DFT results

C2H8CdI2N4Se2 (P21/c), with the lattice vectors of C2H8CdI2N4S2
functional: r²SCAN+D3(BJ)
directionally averaged hole effective mass (harmonic mean): 3.116 m_0

InGaAl5P7 (R3m), under biaxial strain of -1% in the (0001) plane
functional: r²SCAN+rVV10
directionally averaged hole effective mass (harmonic mean): 0.400 m_0

MgAl2SiO6 (R3)
functional: r²SCAN
remark: doubtful
directionally averaged hole effective mass (harmonic mean): 2.709 m_0

C10H20MgO12 (P-1)
functional: LDA
remark: doubtful
directionally averaged hole effective mass (harmonic mean): 4.322 m_0